With ωB97M-V//ωB97X-D3(BJ), we obtain for the gas-phase dissociative ionization e⁻ + RuI(CO)4 → RuI(CO)3 + CO⁺ + 2 e⁻ (remark: not checked against measurements) a thermochemical threshold at 0 K of 15.19 eV.
With r²SCAN-D4//ωB97X-D3(BJ), we obtain for the gas-phase dissociative electron attachment e⁻ + Al(vinyl)Cl2 → Al(vinyl)Cl⁻ + Cl (remark: not checked against measurements) a thermochemical threshold at 0 K of 3.58 eV.
With CCSD(T)//ωB97X-D3(BJ), we obtain for the gas-phase dissociative ionization e⁻ + SiMe2(NH2) → SiMe2 + NH2⁺ + 2 e⁻ (remark: not checked against measurements) a thermochemical threshold at 0 K of 14.52 eV.
Calculations on the gas-phase dissociative ionization e⁻ + GeMe3(Me-amd) → GeMe3 + Me-amd⁺ (rearranged) + 2 e⁻ (Me-amd: N,N'-dimethylacetamidinato) with B2GP-PLYP-D3(BJ)//ωB97X-D3(BJ) (remark: not checked against measurements) yield a thermochemical threshold at 0 K of 11.64 eV.
With CCSD(T)//ωB97X-D3(BJ), we obtain for e + COBr → Br + CO+ + 2e (dissociative ionization, gas phase) (remark: not checked against measurements) a thermochemical threshold at 0 K of 13.83 eV.
With B2GP-PLYP-D3(BJ)//ωB97X-D3(BJ), we obtain for the gas-phase dissociative electron attachment e⁻ + W(NtBu)2(NMe2)2 → W(NtBu)2(NMe2)⁻ + NMe2 (remark: not checked against measurements) a thermochemical threshold at 0 K of 2.73 eV.
Calculations on the gas-phase dissociative electron attachment e⁻ + RhCp(PMe3) → RhCp⁻ + PMe3 with PBE0-D3(BJ)//ωB97X-D3(BJ) (remark: not checked against measurements; a ground state's spin is unsure) yield a thermochemical threshold at 0 K of 1.39 eV.
With ωB97M-V//ωB97X-D3(BJ), we obtain for the gas-phase dissociative electron attachment e⁻ + TiMeCl2 → TiMeCl + Cl⁻ (remark: not checked against measurements) a thermochemical threshold at 0 K of 1.14 eV.
Calculations on the gas-phase dissociative electron attachment e⁻ + Al(Me-amd) → Al⁻ + Me-amd (Me-amd: N,N'-dimethylacetamidinato) with ωB97M-V//ωB97X-D3(BJ) (remark: not checked against measurements) yield a thermochemical threshold at 0 K of 4.09 eV.
With B2GP-PLYP-D3(BJ)//ωB97X-D3(BJ), we obtain for the gas-phase ion-pair formation e⁻ + n-C3F7I → C2F5⁻ + CF2I⁺ + e⁻ (parent molecule: heptafluoro-1-iodopropane) (remark: not checked against measurements) a thermochemical threshold at 0 K of 9.86 eV.
With PBE0-D3(BJ)//ωB97X-D3(BJ), we obtain for the loss of H⁻ from SnHCl₂ on gas-phase electron attachment to leave neutral SnCl₂ (remark: not checked against measurements) a thermochemical threshold at 0 K of 0.44 eV.
Calculations on the gas-phase ion-pair formation e⁻ + CoCp(CO)(NH3) → Co(CO)(NH3)⁺ + Cp⁻ + e⁻ with PBE0-D3(BJ)//ωB97X-D3(BJ) (remark: not checked against measurements; a ground state's spin is unsure) yield a thermochemical threshold at 0 K of 6.91 eV.